{"compound": "AlHf4P", "space_group": "I422", "system": "(100) surface plane, thickness t = 16.3 Å", "method": "DFT-LDA", "density of states within about 0.2 eV of the Fermi level [states/eV per atom]": 0.552}
{"compound": "Sc5SeS5", "space_group": "P-1", "system": "(010) surface plane, thickness t = 16.4 Å", "method": "r²SCAN+SOC", "density of states within about 0.2 eV of the Fermi level [states/eV per atom]": 0.362}